compound, case, functional, remark, result
"Si(100)-(2×1), with one Cl on each dimer atom", "surface Si atom (bonded to Cl and 3 Si, and to N of the adsorbate; 1.8 Å below the adsorbate-free surface's top heavy atom) beside intact adsorbed BuNH2, coverage 0.85 per nm²", HSE06 ΔSCF on r²SCAN+rVV10 geometries, -, Si 2p3/2 XPS binding energy referred to the vacuum level of the surface before adsorption and calibrated to a single measured peak 106.36 eV; ΔBE(Si 2p3/2) vs. the substrate peak 1.29 eV
"CoSi2(111) (bare, Si-Co-Si termination)", "surface Si atom (bonded to 3 Co, and to N of the adsorbate; 0.2 Å above the adsorbate-free surface's top heavy atom) beside intact adsorbed trisilylamine, adsorbate coverage of 0.91 per nm²", r²SCAN ΔSCF on r²SCAN+rVV10 geometries, "its lab check passed, but had no case like this; at best metastable, as a reacted form is lower", Si 2p3/2 XPS peak position on a Fermi-referenced binding-energy scale calibrated with one measured line 99.42 eV; ΔBE(Si 2p3/2) vs. the substrate peak 0.03 eV; initial-state part of BE(Si 2p3/2) − BE(substrate Si 2p3/2) 0.18 eV; final-state term of ΔE_B(Si 2p3/2) relative to the substrate peak -0.15 eV
α-cristobalite SiO2(101) slab with single (Q3) silanols at a coverage of 4.9 nm⁻², "Si atom (in Cl2HOSi; bonded to O and 2 Cl, and to O of the surface) of the adsorbed product of the step O-SiCl3* + H2O → O-SiCl2(OH)* + HCl (earlier: SiCl4 binds at O-H and loses Cl as HCl), adsorbate coverage of 0.61 per nm²", HSE06 ΔSCF on r²SCAN+rVV10 geometries, "its lab check passed, but had no case like this; the product may have lower forms", Si 2p3/2 XPS binding energy referred to the vacuum level of the surface before adsorption and calibrated to a single measured peak 109.16 eV; ΔBE(Si 2p3/2) vs. the substrate peak 0.47 eV
"bare (010) surface of NiSi (space group Pnma, b < a and b < c)", "surface Si atom (bonded to 4 Ni and Si, and to N of the adsorbate; 0.1 Å above the adsorbate-free surface's top heavy atom) beside intact adsorbed SiH(NMe2)3, adsorbate coverage of 0.89 per nm²", r²SCAN ΔSCF on r²SCAN+rVV10 geometries, "its lab check passed, but had no case like this; the thin slab distorts; the surface is metastable, as it has a lower form; at best metastable, as a reacted form is lower", Si 2p3/2 XPS peak position on a Fermi-referenced binding-energy scale calibrated with one measured line 100.07 eV; ΔBE(Si 2p3/2) vs. the substrate peak 0.50 eV; initial-state part of BE(Si 2p3/2) − BE(substrate Si 2p3/2) 0.39 eV; final-state term of ΔE_B(Si 2p3/2) relative to the substrate peak 0.11 eV